DFT results

low-density a-InGaZnO4 model with ρ = 4.75 g·cm⁻³, O atom (bonded to 2 Ga and 1 Zn; 3.56 Å from the defect) at an O vacancy holding one H (charge -1; as H on metal; the missing O was bonded to 2 In, 1 Ga and 1 Zn; nearest metals Ga at 1.7 Å, Zn at 2.6 Å, In at 2.6 Å, In at 3.0 Å and Zn at 3.4 Å) by LAK on r²SCAN geometries (remark: such values missed their lab check; a learned potential made the glass; it may ionize in a larger cell; metals trap two of the electrons, and in HSE06 such forms are almost never as stable as charge +1; includes a lasting rearrangement of the glass) => NQCC C_Q for ¹⁷O 4.44 MHz
SiO2 (amorphous, 4.1 surface F per nm²), C atom (in C2H4O; bonded to 3 H and C) of reacted MeCHO (inserted into a surface Si-O bond), surface coverage 0.69 nm⁻² by PBEsol ΔSCF on r²SCAN+rVV10 geometries (remark: not checked against measurements; one small patch, and a learned potential made the glass; the surface is metastable, as it has a lower form; other products may be lower) => core-level C 1s binding-energy shift (relative to C bonded to 3 H and C in gaseous MeCHO) -0.89 eV
pristine Cu(111), reaction Ta(NMe2)5 → C10H29N5Ta* + H* (by C-H scission; Ta(NMe2)5 = pentakis(dimethylamido)tantalum) at a full inhibitor layer of acetylacetone (enol) (bound by Hacac → C5H7O2* + ½ H2; 2.7 per nm²), less one molecule per cell,, 1.48 nm² surface unit cell, gas-phase pressure of 10 Pa by transition-state theory on r²SCAN+rVV10 (remark: not checked against measurements; a product has no bond to the surface, and might desorb; an unconfirmed saddle; assumes that the H is carried off; the inhibitors move aside, over an unknown barrier; with estimated vibrations) => log10 of the net rate per site in s⁻¹ at 150 °C, ignoring competing reactions 2.7, log10 of the net rate per site in s⁻¹ at 250 °C, ignoring competing reactions 1.9, log10 of the net rate per site in s⁻¹ at 350 °C, ignoring competing reactions 1.3
ethylenediamine-assisted hydrolysis of the Si–N bond in the silicon nitride cluster model Si(OH)3-N(SiH3)2 in aqueous solution, 3 extra explicit H2O, [etchant] = 1 M, associative pathway by LC-ωPBE-D3(BJ)/SMD//B3LYP-D4 (remark: this method missed its lab check; ωB97M-V's Si-N barriers are far below those from measured etch rates) => overall free-energy barrier ΔG‡ (25 °C, largest climb from the reactants or any earlier minimum) 59.5 kJ mol⁻¹, log10 of the per-bond transition state theory rate in s⁻¹ at 25 °C in 1 M etchant 2.4
Ru(0001), with a quarter layer of O in hcp hollows (2×2), Cl atom (in Cl4Mo; bonded to Mo) of reacted MoCl5 (split into Cl4Mo (on Ru) and Cl (on Ru)), coverage 0.99 per nm² by PBEsol ΔSCF on r²SCAN+rVV10 geometries (remark: not checked against measurements; other products may be lower) => ΔBE(Cl 2p3/2) vs. Cl bonded to H in HCl(g) (adsorbate-free surface work function Φ added) -4.59 eV
the gas-phase dissociative ionization e⁻ + RuCpMe(CO) → RuCpMe⁺ + CO + 2 e⁻ by ωB97M-V//ωB97X-D3(BJ) (remark: not checked against measurements) => thermochemical reaction threshold ΔE(0 K) 8.66 eV
dissociation of CH2C* into CH2* and C* on Mo/N-terminated β-Mo2N(001) by harmonic transition-state theory on rev-vdW-DF2 (remark: this method missed its lab check on barriers) => log₁₀ of the forward rate constant kf (s⁻¹) at 200 °C 0.8, log₁₀ of the forward rate constant kf (s⁻¹) at 300 °C 3.0, log₁₀ of the forward rate constant kf (s⁻¹) at 400 °C 4.5, log10 kb (s⁻¹ per site, unit coverages) at 300 °C 0.0
CHCHCHC(CH)CHC* + O* -> CCHCHC(CH)CHC* + OH* on Rh (111) by RPBE//rev-vdW-DF2 (remark: not checked against measurements) => reaction energy relative to isolated adsorbed species, without coadsorbate interactions 0.20 eV
Na/Y co-substituted wurtzite ZnO with cation-site fractions of 8.33% Na and 8.33% Y, zero stress, one Zn40Na4Y4O48 special quasirandom structure (SQS), single-domain by r²SCAN+rVV10 (remark: not checked against measurements) => piezoelectric stress constant e33 1.60 C/m², piezoelectric stress constant e31 -0.75 C/m², piezoelectric stress constant e15 -0.56 C/m², effective e31 of a clamped film -1.79 C/m²
gaseous In(SiH3), name: (silyl)indium by ωB97X-D3(BJ) => zero-point energy 0.625 eV, lowest harmonic vibrational frequency 260 cm^-1, highest vibrational frequency in the harmonic approximation 2177 cm^-1
CaMgSi2O6 glass, reaction Si-O + H2O → Si-OH + H-O of one molecule with one Si-O bond, single site picked for low TS energy, d(Si–O) = 1.61 Å, attacked Si coordination 4 O, leaving O coordination 1 Si + 3 Ca, angles to the bond at that O = 94°, 105°, 136° by PBE0-D3(BJ) on r²SCAN+rVV10 geometries (remark: a learned potential made the glass; the attacked bond doesn't fully break) => theoretical Γ-point electronic gap of the cell in the reaction's final state 6.67 eV
initially bare Ge(100), with buckled dimers (p(2×2)), after adsorbing 1.6 HCl per nm², 1.28 nm² cell by r²SCAN+rVV10 (remark: from a provisional projection) => average ICOHP of the H-Ge bonds for added H coordinated to 1 Ge -6.08 eV, mean H-Ge bond order (ICOBI) for added H bonded to 1 Ge 0.93
AlAs (aluminum arsenide), phosphorus-on-aluminum substitution (P(Al)), q = +2, no scattering by free electrons or holes by r²SCAN + T-matrix and Boltzmann transport (remark: this method missed its lab check on dopants that give free carriers; the defect's scattering is probably a little low) => defect concentration nd that lowers κL by 10% at room temperature 1.1e+19 cm^-3, defect concentration nd that lowers κL by 50% at room temperature 1.7e+20 cm^-3
gas-phase reaction GeMe3(OPh) → GeMe3 + OPh by ωB97M(2)//PBE0-D3(BJ) (remark: not checked against measurements) => BDE at 298 K 338.8 kJ mol⁻¹
Si (silicon), germanium-hydrogen pair (Ge(Si)–H(i)), spin magnetic moments of 1 and 0 μB in charge states 0 and -1, respectively, metastable in charge state 0 by DFT (r2SCAN) (remark: one charge is never the lowest (negative U); such values missed their lab check) => Franck–Condon energy EFC in final charge state 0, from the ground-state geometry of initial charge state -1 0.10 eV, S (q = 0, from the q = -1 geometry) 5.5, effective phonon energy ħΩ in charge state 0, along the 0/-1 configuration coordinate 18 meV, Franck–Condon energy EFC in final charge state -1, from the ground-state geometry of initial charge state 0 0.12 eV, S (q = -1, from the q = 0 geometry) 6.3, effective phonon energy ħΩ in charge state -1, along the 0/-1 configuration coordinate 19 meV
shorted FeCAP made of (111)-oriented Pca21 Hf0.5Zr0.5O2 and Ru(0001) electrodes, 6 cation planes thick, ordered alloy, hcp Ru strained to fit the film, abrupt single-domain model, polarization counted from cubic fluorite, with Si in place of all the outermost cations at its top interface, polarized away from the top interface by RPBE on r²SCAN+rVV10 geometries (remark: not checked against measurements; the film became distorted at an interface) => electron barrier shift ΔΦe at the upper interface (nonstoichiometric minus stoichiometric) -0.13 eV